Calculated properties

At the RPBE//r2SCAN+rVV10 level, the etch step CF4(g) → CF3 (on 1 Cu) + F (on 2 Cu) (CF4 breaking its C-F bond) on bare Cu(100) (1.01 nm² cell) (remark: not checked against measurements) shows a ΔE_ads before reaction (negative if bound) of 0.18 eV and a reaction energy from the separated reactants to the product of 0.63 eV.
At the DFT-PBEsol level, zinc-blende-type ZnO alloyed with Mg at a cation fraction of 50% (stress-free, Zn₂₄Mg₂₄O₄₈ SQS supercell, one configuration) (remark: not checked against measurements) shows a relative energy with respect to the wurtzite phase of 32.9 meV per formula unit.
According to LAK on r2SCAN geometries, a Ga atom (neighbours O at 1.83, 1.87, 1.91 and 1.97 Å; nearest metal Zn at 3.14 Å; 4.42 Å from the defect) at an O vacancy (charge +1; the missing O was bonded to 2 Ga and 1 Zn; nearest metals Ga at 1.7 Å, Ga at 1.7 Å, Zn at 2.0 Å, Zn at 3.1 Å and Zn at 3.5 Å) in a-InGaZnO (In:Ga:Zn = 1:3:6) (remark: a learned potential made the glass; this form is never the stable one in HSE06) has a local s spin magnetization inside the PAW sphere of 0.008 electrons, a p component of the local spin magnetization in the PAW sphere of 0.007 electrons and a d-orbital spin population in the atom's PAW sphere of 0.001 electrons.
According to HSE06 on r2SCAN geometries, a Zn atom (neighbours O at 1.89, 1.96 and 1.99 Å; nearest metal In at 2.78 Å; 1.56 Å from the defect) at an O vacancy (charge +1; the missing O was bonded to 1 In and 2 Zn; nearest metals Zn at 1.6 Å, In at 2.0 Å, Zn at 2.5 Å, Zn at 3.3 Å and Zn at 3.4 Å) in a-InGaZnO (In:Ga:Zn = 2:1:3) (remark: not checked against measurements; a learned potential made the glass; the structure isn't a minimum in HSE06; it may ionize in a larger cell; the isotropic part lacks core polarization; this form is never the stable one in HSE06) has an A_iso(⁶⁷Zn) of 67.1 MHz, a smallest-magnitude principal component of the zinc-67 hyperfine interaction of 58.7 MHz, an intermediate-magnitude ⁶⁷Zn A-tensor principal component of 63.0 MHz and a ⁶⁷Zn hyperfine principal value (largest in magnitude) of 79.4 MHz.